Simulation summary

Calculations on Ru(CH₂CHCHCH₂)(CO)₂ + SiH₂Cl₂ → RuH(CH₂CHCHCH₂)(SiHCl₂)(CO)₂ (gas phase, oxidative addition) with ωB97M-V//ωB97X-D3(BJ) (remark: this method missed its lab check on transition metals' reaction enthalpies; a species has a lower, rearranged form; the bond is only partly broken in the product) yield a ΔG of reaction at 100 °C and 1 bar of -69.5 kJ mol⁻¹, a ΔG of reaction at 200 °C and 1 bar of -50.1 kJ mol⁻¹, a ΔG of reaction at 300 °C and 1 bar of -30.8 kJ mol⁻¹ and a ΔG of reaction at 400 °C and 1 bar of -11.6 kJ mol⁻¹.
With ωB97M-V//ωB97X-D3(BJ), we obtain for the gas-phase reaction SiCl(CH3)3 + Si(OH)(OSiH3)3 → Si(OH)(CH3)3 + SiCl(OSiH3)3 (second reactant: a molecular model of a lone silanol; surface modeled: silica) (remark: not checked against measurements) a ΔG of reaction at 100 °C and 1 bar of 21.8 kJ mol⁻¹, a ΔG of reaction at 200 °C and 1 bar of 21.7 kJ mol⁻¹, a ΔG of reaction at 300 °C and 1 bar of 21.6 kJ mol⁻¹ and a ΔG of reaction at 400 °C and 1 bar of 21.5 kJ mol⁻¹.